According to r²SCAN+D3(BJ), H6O2ICl (R3m) (-1% biaxial strain in the (0001) plane) (remark: without LO-TO splitting) has a maximum zone-center phonon frequency (no LO-TO splitting) of 3025 1/cm. At the r²SCAN+SOC level, Sn3CSi (R3m) shows a N(E) within ~0.2 eV of E_F of 0.200 states/eV per atom. At the DFT-HSE06 level, Ba4PtP (P2/m) shows a Debye temperature (elastic) of 98.22 K. According to AM05, Pd5Ni (P4/mmm) has a cell volume per atom of 13.9 Å³ per atom.